Crystal  System  Functional  Remark  Hf 4f7/2 core-level binding energy (CLBE, from the surface's pre-adsorption vacuum level, aligned to one measured peak) [eV]
hydroxylated monoclinic HfO2(-111) surface (2.3 terminal OH/nm², 2.3 bridging OH/nm²)  surface Hf atom (bonded to 7 O; 1.6 Å below the adsorbate-free surface's top heavy atom) beside intact adsorbed GeCl4, coverage 0.76 per nm²  PBEsol ΔSCF on r2SCAN+rVV10 geometries  its lab check passed, but had no case like this; its calibration, in a metal, may not carry over; at best metastable, as a reacted form is lower; less sure for a transition metal in a compound  21.20